| compound | symmetry | system | theory | remark | computed band gap [eV] | observed |
|---|---|---|---|---|---|---|
| LiCeS2 | R-3m, no. 166 | - | DFT-HSE06 | doubtful | 2.72 | - |
| Ru4Al3Ge | P4/mmm, no. 123 | with the lattice vectors of Fe4Al3Ge | AM05 | - | 0.00 | - |
| platinum monoboride | I4_1/amd, no. 141 | - | DFT-HSE06 | - | 0.00 | - |
| InGa5P3As3 | P3m1, no. 156 | - | DFT-HSE06 | - | 1.05 | - |
| In2GeS | I-42d | - | DFT-PBEsol | - | 0.00 | - |
| Ba2GeAl | R3m, no. 160 | - | HISS | - | 0.00 | - |
| GaAlWO6 | P-31c, no. 163 | - | DFT-r2SCAN | - | 2.75 | - |
| Mg4InGaSb2N8 | Pm | - | DFT-HSE06 | - | 2.43 | - |
| monoclinic gallium(II) telluride | - | under uniaxial strain of +4.5% in the [010] direction | rVV10 | doubtful: the gap is so narrow that the bands may be crossed or inverted | 0.13 | unstrained GaTe (layered, C2/m): band gap = 1.8 eV (0 K) |
| Zr2N2O | I4/mmm, no. 139 | - | WC | - | 1.49 | - |
| InVO4 | Cmcm | +2.25% shear strain between [010] and [001] | r²SCAN+rVV10 | - | 3.58 | - |
| Ag5In | P-62m | - | DFT-HSE06 | - | 0.00 | - |
| Mg3Zn3GeSe8 | C2/m, no. 12 | - | DFT-PBEsol | - | 0.00 | - |
| silicon dioxide | Cc, no. 9 | - | PBEsol+D3 | - | 5.74 | SiO2 (quartz, P3121): band gap = 9.0 eV (approximate) |
| W4Cu | I4/mmm | - | DFT-r2SCAN | - | 0.00 | - |
| Ca2ZnRu2 | C2/m, no. 12 | - | DFT-HSE06 | - | 0.00 | - |
| tin(IV) selenide | C222_1, no. 20 | - | DFT-PBEsol | - | 0.73 | SnSe2 (P-3m1): band gap = 1.0 eV (n-type) |
| Y3PS2 | P-3m1, no. 164 | - | DFT-HSE06 | - | 0.00 | - |
| HfZr3O8 | P1 | - | DFT-HSE06 | - | 5.55 | - |
| Mo3IrCuAl3 | P3m1, no. 156 | - | sX-LDA | - | 0.00 | - |
| Ge3Si2 | R-3m, no. 166 | - | CAM-B3LYP | - | 3.57 | Si0.4Ge0.6 (alloy, amorphous): optical gap = 1.53 eV (film, hydrogenated (about 10 at.% H), E04 gap (absorption 10^4 cm-1), photothermal deflection spectroscopy) |
| Sr2NCl | P63/mmc | - | DFT-HSE06 | - | 2.91 | - |
| CsNaPdH2 | I4mm, no. 107 | - | DFT-HSE06 | - | 0.85 | - |
| Ru2Rh | C2/c, no. 15 | with the lattice vectors of Ru2Ni | DFT-HSE06 | - | 0.00 | - |
| CuAl2-type In2Cu | - | +4.5% shear deformation between [001] and [100] | HISS | - | 0.00 | - |
| TiOs2Pb | Fm-3m | - | HLE17 | doubtful: so small a gap may close between the k-points | 0.02 | - |
| bismuth oxytelluride | I4/mmm, no. 139 | +1.6% biaxial strain in (001), no Poisson relaxation | DFT-HSE06 | - | 0.20 | - |
| SrSnF6 | P312 | - | HLE17 | - | 6.73 | - |
| InSnSb2 | R-3m, no. 166 | - | PBEsol+SOC | - | 0.00 | - |
| A15 V3As | Pm-3n, no. 223 | - | PBEsol+DMFT | - | 0.00 | band gap = 0 eV (A15, a metal, no gap) |
| Ag3TeSe3Br | R3m, no. 160 | - | HISS | - | 2.08 | - |
| SrCaIr4Ge4 | Cmmm, no. 65 | (001) plane strained biaxially by +1% | DFT-r2SCAN | - | 0.00 | - |